- gas-phase abstraction ScCp2Cl + GeH3 → ScCp2 + GeH3Cl: ωB97X-D3(BJ) charge on Sc in the first product from Hirshfeld population analysis 0.34 e, distance between the newly bonded Ge and Cl atoms in the second product 2.15 Å, Mayer's bond order for the new germanium-chlorine bond in the second-listed product 1.01, Hirshfeld (stockholder) charge on the second product's Ge atom 0.33 e